First-principles data

Task: estimate the r2SCAN result for 2H Cu3Al martensite (remark: without LO-TO splitting).
Answer: top zone-centre optical mode 317 cm-1

Task: estimate the r2SCAN+U result for vanadomalayaite (CaVSiO5) (remark: has imaginary modes; without LO-TO splitting).
Answer: top zone-centre optical mode 981 cm-1

Task: estimate the r2SCAN+U result for Tl3VF6 in R-3m (remark: without LO-TO splitting).
Answer: top zone-centre optical mode 516 cm-1

Task: estimate the r2SCAN result for AgAuS4 in P2/c (remark: without LO-TO splitting).
Answer: top zone-centre optical mode 478 cm-1

Q: What does PBEsol+U give for BaFeF4 in Cmc21 (remark: without LO-TO splitting)?
A: The top zone-centre optical mode is 467 cm-1.

Q: What does r2SCAN+rVV10 give for SrCaMgAsP in Cmc21 (remark: without LO-TO splitting)?
A: The top zone-centre optical mode is 342 cm-1.

Q: What does r2SCAN+rVV10 give for Cs2Mn3S4 in Ibam (remark: without LO-TO splitting)?
A: The top zone-centre optical mode is 324 cm-1.

Q: What does r2SCAN give for AuRhO2 in P63/mmc (remark: without LO-TO splitting)?
A: The top zone-centre optical mode is 645 cm-1.